Calculated properties

Crystal; Symmetry; Functional; Result
Sc3AgC (scandium silver carbide); I4/mcm; DFT (r2SCAN); "shortest Sc–C distance 2.28 Å; shortest Sc–Ag distance 2.91 Å"
intermetallic NbNi4Al; C2/m; DFT (r2SCAN); "shortest Nb–Ni distance 2.51 Å; d_NN(Ni–Ni) 2.51 Å; shortest Ni–Al distance 2.52 Å"
RbLiCdSe2 (rubidium lithium cadmium selenide); I-4m2; r2SCAN+rVV10; "shortest Cd–Se distance 2.65 Å; shortest Li–Se distance 2.65 Å; shortest Rb–Se distance 3.65 Å"
tetragonal PCl5; -; r2SCAN+rVV10; shortest P–Cl distance 1.95 Å